| Compound | Space group | Case | Method | Remark | Result |
|---|---|---|---|---|---|
| In-Ga-O in the amorphous phase (In:Ga at. ratio 1:2) | - | Ga atom (bonded to 4 O; 2.69 Å from the defect) at interstitial H (charge -1; as H on metal; nearest metals Ga at 1.6 Å, In at 2.5 Å, Ga at 2.7 Å, Ga at 2.8 Å and In at 3.5 Å) | r²SCAN | such values missed their lab check; a learned potential made the glass; usually not the lowest form at this charge; includes a lasting rearrangement of the glass | nuclear quadrupole coupling constant C_Q of ⁷¹Ga 27.3 MHz; EFG asymmetry parameter η 0.46 |
| c-boron nitride | - | Si_B-Si_B complex, charge +1, spin 1/2, about C2v symmetry, nucleus: N with 3 B at 1.55 to 1.57 Å and 1 Si at 1.70 Å, 1.7 Å from the atom with the most spin, mean of 4 alike | HSE06 | - | principal component of A(¹⁴N) with the smallest absolute value 15.3 MHz; principal component of A(¹⁴N) with the second-largest magnitude 15.5 MHz; largest-magnitude principal value of the ¹⁴N hyperfine tensor 20.7 MHz; core spin-polarisation contribution to the ¹⁴N Fermi contact term -1.11 MHz |
| NbSi2 | P6222 | H migration by the interstitial mechanism, no tunneling, direction unspecified | r2SCAN + harmonic transition-state theory | not checked against measurements | ratio of the diffusion coefficient of deuterium to that of hydrogen at 100 °C 0.75; ratio of the diffusion coefficient of deuterium to that of hydrogen at 400 °C 0.74; ratio of the diffusion coefficient of deuterium to that of hydrogen at 800 °C 0.73 |
| amorphous InGaZnO_x (In/Ga/Zn molar ratio 3/2/1) | - | O atom (bonded to 2 In, 1 Ga and 1 Zn; 3.97 Å from the defect) at interstitial H (charge -1; as a hydroxyl; nearest metals In at 2.6 Å, In at 2.6 Å, Ga at 2.7 Å, In at 2.7 Å and Ga at 3.0 Å) | r²SCAN | not checked against measurements; a learned potential made the glass; it may ionize in a larger cell; metals trap two of the electrons, and in HSE06 such forms are almost never as stable as charge +1; without the cell's charged background, about 0.2 eV higher per unit of positive charge; with the core hole its sign may differ | initial-state chemical shift of the O 1s binding energy from its mean in the defect-free film -0.24 eV; initial-state oxygen 1s core-electron binding energy minus that of the same atom without the defect -0.05 eV |
| clean TiN(100) | - | surface Ti atom (bonded to 5 N, and to Br of the adsorbate; level with the adsorbate-free surface's top heavy atom) beside adsorbed atomic Br, adsorbate coverage of 0.86 per nm² | r2SCAN+rVV10 | - | length of the shortest titanium–nitrogen bond 2.13 angstrom; longest Ti–N bond length 2.16 angstrom; Ti–Br bond length to the adsorbate 2.54 angstrom |
| reaction Ir(C2H4)2(acac)* → Ir(C2H4)2* + acac* on Ir(111) precovered with 23.0 B per nm² | - | 1.61 nm² cell, acac: acetylacetonate | harmonic transition-state theory on r2SCAN+rVV10//rev-vdW-DF2 | the same calculation in rev-vdW-DF2 missed its lab check on clean surfaces' barriers; the layer has a lower arrangement that the search missed; the barrier may be too high, as the path starts above the reactants' lowest state; the search may have missed a lower arrangement of the layer; the saddle is mainly another motion than the bond's breaking; may be too fast, as any rise to the separated fragments isn't counted | 200 °C forward rate constant, log10(k/s⁻¹) 7.3; 300 °C forward rate constant, log10(k/s⁻¹) 8.5; 400 °C forward rate constant, log10(k/s⁻¹) 9.3; log10 of the probability of reaction per surface impingement from the gas at 300 °C 0.0 |
| amorphous InGaZnO_x (In/Ga/Zn molar ratio 1/2/1) | - | O atom (bonded to 1 In, 1 Ga and 1 Zn; 2.64 Å from the defect) at an O vacancy holding two H (charge 0; as two H on metals; the missing O was bonded to 2 Ga and 1 Zn; nearest metals Ga at 1.7 Å, Zn at 2.6 Å, Ga at 2.6 Å, Ga at 3.1 Å and Ga at 3.1 Å) | r²SCAN | such values missed their lab check; a learned potential made the glass; includes a lasting rearrangement of the glass | ¹⁷O quadrupole coupling C_Q (eQV_zz/h) 5.39 MHz; EFG asymmetry parameter η 0.33 |
| gallium nitride | - | Fe_Ga-Li_Ga complex, charge 0, spin 5/2, about C1 symmetry, nucleus: Ga with 4 N at 1.93 to 1.95 Å, 4.51 Å from the atom with the most spin | DD-PBE0 on HSE06 geometries | the ground state is unsure; may be spin-contaminated | e²qQ/h for ⁶⁹Ga 13.2 MHz; integrated spin magnetization in the atom's Voronoi volume -0.004 electrons |
| zirconium disilicide | Cmcm, #63 | point defect Coᵢ | r²SCAN | not checked against measurements | solution energy of Co relative to bulk Co -1.26 eV |
| wurtzite AlN | P63mc | Sc on Al's site next to a vacancy of N, charge 0, spin 1/2, about Cs symmetry, nucleus: Sc with 4 N at 2.08 to 2.88 Å, part of the defect and with the most spin | PBEsol on HSE06 geometries | - | integrated spin magnetization in the atom's Voronoi volume 0.341 electrons |
| fluorinated monoclinic ZrO2(-111), with 18.0 F per nm² | - | reaction Zr(PEt3)* + PEt3(g) → Zr(PEt3)2* at a top Zr atom (originally bonded to 6 F; already out on the surface, 6.4 Å from its lattice site), in a rebuilt form of the surface, 1.33 nm² cell | RPBE//r2SCAN+rVV10 | not checked against measurements; a state may be metastable; crowded by its periodic images; the surface has many rebuilt forms, and lower ones may exist; the surface is metastable, as it has a lower form | reaction energy of the ligand uptake step -0.15 eV |
| La on the Ru sublattice in an amorphous Al₂O₃ stack with Ru(0001) electrodes on both sides | - | outermost electrode layer at interface 1, site coordinated by 1 O + 9 Ru, 10.5×10¹³ cm⁻² | LAK | one site in one model | net atomic charge of La from Bader analysis 1.47 e |
| (111)-oriented CoSi₂ with a bare surface ending in the atomic planes Si, Co, Si | - | W atom (in Cl5W; bonded to 5 Cl, and to Co and Si of the surface) of reacted WCl6 (split into Cl5W (on Co and Si) and Cl (on Si)), adsorbate coverage of 0.91 per nm² | r2SCAN ΔSCF on r2SCAN+rVV10 geometries | not checked against measurements; other products may be lower; less sure for a transition metal in a compound | shift in W 4f7/2 core ionisation energy (binding energy plus adsorbate-free surface work function) relative to tungsten attached to 6 Cl in WCl₆ gas -5.44 eV; initial-state W 4f7/2 binding energy shift (vs. W bound to 6 Cl in gaseous WCl₆, work function of the adsorbate-free surface added) -2.14 eV; final-state (FS) term of the W 4f7/2 CLS (ref. W bound to 6 Cl in WCl₆ gas, adsorbate-free surface WF added) -3.30 eV |
| Σ9 (114) twin boundary in B20 CoSi | - | - | r²SCAN | not checked against measurements; r2SCAN probably overstates its magnetism | separation work 3.07 J/m^2 |
| monoclinic hafnium oxide | P2₁/c, #14 | point defect Zr_Hf | HSE06 | a further charge may be stable | most positive stable charge 0.00 e; lowest stable defect charge state -1 e |
| perovskite-type SrHfO₃ co-doped on the Sr sublattice with 1 Bi and 1 Na per 8 formula units | - | most stable configuration found, fully relaxed, P1 symmetry, pseudocubic a ≤ b ≤ c | GGA-PBEsol | the same calculation in PBEsol on the r2SCAN+rVV10 structure missed its lab check; functionals give different space groups | high-frequency dielectric constant along a 4.66; ε_∞ along b 4.61; high-frequency dielectric constant along c 4.61 |
| niobium diboride | P6/mmm, #191 | fluorine trapped by the boron vacancy, B vacancy creation plus F insertion beside 1 B, chemical potentials set by F₂ gas and pure boron | r2SCAN+rVV10 on rescaled r2SCAN geometries | not checked against measurements; the real crystal is probably full of vacancies, unlike this ideal one | dissolution energy neglecting zero-point vibrations 1.21 eV; dissolution energy with r2SCAN zero-point correction 1.25 eV |
| surface step Al(N(CH₃)₂)2* + CuI* → Al(N(CH₃)₂)2I* + Cu* at θ-CuAl₂ (101), Al/Cu termination | - | - | harmonic transition-state theory on rev-vdW-DF2 | this method missed its lab check on barriers; the surface itself rearranges | log10 of the forward rate constant in s⁻¹ at 200 °C, per site at unit coverages 10.5; log10 of the forward rate constant in s⁻¹ at 300 °C, per site at unit coverages 10.8; log10 of the forward rate constant in s⁻¹ at 400 °C, per site at unit coverages 11.1; log10 of the backward rate constant in site⁻¹ s⁻¹ at 300 °C and unit coverages 9.1 |
| germanium | - | N_Ge-Sn_Ge complex, lowest-energy configuration for each charge state | HSE06 | - | lowest eigenvalue of the elastic dipole tensor in charge state 0 (positive for lattice expansion) -6.1 eV; median of the three elastic dipole tensor eigenvalues for the defect with charge 0 (positive when the crystal tends to expand) -5.8 eV; largest principal value of the elastic dipole tensor in charge state 0 (positive for lattice expansion) -5.8 eV |
| gas-phase reaction Al(CH3CH(CH2)CH3)2(Me-amd) → Al(CH3CH(CH2)CH3)2 + Me-amd | - | Me-amd: N,N'-dimethylacetamidinate | a collision-limit estimate on CCSD(T)//PBE0-D3(BJ) with Lindemann falloff | not checked against measurements; the program warned about an electronic state | log10 of the upper-bound rate coefficient in s⁻¹ (300 °C, 100 Pa N₂ buffer gas) -25.2 |
| F on O's site in amorphous Ga-Zn oxide (Ga:Zn = 5:1) | - | at an O site originally bonded to Ga at 1.82 Å, Ga at 1.84 Å, Ga at 1.95 Å, Fermi level at the conduction band minimum, against ½F2 and ½O2 | DD-PBE0 | a learned potential made the glass; not checked against measurements; one site in one model; may include the glass's own relaxation; includes a lasting rearrangement of the glass | E_form, charge state +1 0.25 eV |
| N dangling bond plus added H (two Si back-bonds) near the Si₃N₄/Al₀.₂₅Ga₀.₇₅N polar-face interfaces | - | 5.4 Å on the a-Si₃N₄ side of interface 1, Al₀.₂₅Ga₀.₇₅N(0001) metal face | r²SCAN | one site in one model; a lower structure may be missing; not checked against measurements | energy change upon passivation, with atoms supplied by or released as H₂ molecules and the Fermi energy at the center of the Al₀.₂₅Ga₀.₇₅N bandgap (negative when exothermic) -2.30 eV |
| amorphous InGaZnO_x (In/Ga/Zn molar ratio 3/1/1) | - | Ga atom (bonded to 4 O; to 5 O without the defect; 2.09 Å from the defect) at an O vacancy (charge +2; the missing O was bonded to 1 In and 2 Ga; nearest metals Ga at 2.1 Å, Ga at 2.2 Å, In at 2.8 Å, In at 3.4 Å and In at 3.5 Å) | r²SCAN | such values missed their lab check; a learned potential made the glass | nuclear quadrupole coupling constant C_Q of ⁷¹Ga -22.4 MHz; EFG asymmetry parameter η 0.72 |
| Mo₃Al | Pm3̄n, #223 | Pt dissolved, Δμ_i ≤ 0 and vacancy E_f ≥ 0 as the only bounds on the rich limits, no limits from other compounds | optB86b-vdW on r2SCAN geometries | the same calculation in r2SCAN missed its lab check; this route is in doubt | activation energy for Mo-vacancy-mediated diffusion at equilibrium under Mo-rich conditions, referenced to the most stable site 6.17 eV; equilibrium activation energy for diffusion by the Mo vacancy mechanism, relative to its most stable site (Al-rich limit) 5.24 eV |
| In-Zn-O in the amorphous phase (In:Zn at. ratio 2:1) | - | O atom (bonded to 3 In and 1 Zn; 2.58 Å from the defect) at interstitial H (charge -1; as a hydroxyl; nearest metals Zn at 2.1 Å, Zn at 2.4 Å, In at 2.7 Å, In at 2.8 Å and In at 2.9 Å) | r²SCAN | not checked against measurements; a learned potential made the glass; it may ionize in a larger cell; metals trap two of the electrons, and in HSE06 such forms are almost never as stable as charge +1; without the cell's charged background, about 0.2 eV higher per unit of positive charge; with the core hole its sign may differ | initial-state chemical shift of the O 1s binding energy from its mean in the defect-free film 0.02 eV; initial-state oxygen 1s core-electron binding energy minus that of the same atom without the defect 0.02 eV |
| reaction Sc(MeCp)2* → Sc(cyclo[C(CH2)CHCHCHCH])(MeCp)* + H* on Sc/Si-terminated ScSi(010) (axes c < a < b) | - | - | r2SCAN+rVV10//rev-vdW-DF2 | this method puts whole depositions too far uphill | reaction energy relative to isolated adsorbed species, without coadsorbate interactions -0.01 eV |
| scandium nitride | Fm3̄m, #225 | tensile loading in the [110] direction, uniaxial stress state | r²SCAN | - | minimum acoustic wave modulus ρv_min² (5% strain in tension) 100.1 GPa |
| PtSe₂/CuBiP₂Se₆ heterostructure (monolayer on polar monolayer) | - | √3×√3-on-1×1 heterostructure, rotation angle θ = 30°, misfit strain in the polar layer, which is polarized toward the PtSe₂ on its Cu-containing side | optB86b-vdW | not checked against measurements | electrostatic potential difference (top vacuum minus bottom vacuum) 0.102 V |
| cubic yttrium oxide | Ia3̄, #206 | N_O-N_O complex, q = -1, S = 1/2, approximately C2 symmetry | PBEsol on HSE06 geometries | this charge is never the stable one | total spin-up minus spin-down population of the N atoms 0.87 electrons; total spin-up minus spin-down population of the O atoms 0.08 electrons; total spin-up minus spin-down population of the Y atoms 0.04 electrons |
| interstitially incorporated Ir in amorphous HfO₂ | - | charge state q = +1, arithmetic mean over cells | r²SCAN | a learned potential made the glass | glass strain energy at the top of the migration barrier 2.80 eV |
| the gas-phase protolysis RhCl3 + (CH3)2NNH2 → Rh(CH3N(CH3)NH)Cl2 + HCl | - | - | PW6B95-D3(BJ)//ωB97X-D3(BJ) | the same calculation in ωB97M-V missed its lab check on transition metals' reaction enthalpies; a ground state's spin is unsure | ΔH_rxn at 298 K -107.8 kJ/mol |
| HCO adsorbed on the Mo(110) surface precovered with 1.7 × 10^14 C₆H₆/cm² | - | supercell area of 1.75 nm² | rev-vdW-DF2 | - | Bader charge on the adsorbate (net) -1.22 e; change in surface work function after adsorption 0.02 eV; top harmonic vibrational frequency of the adsorbed species 2878 cm⁻¹ |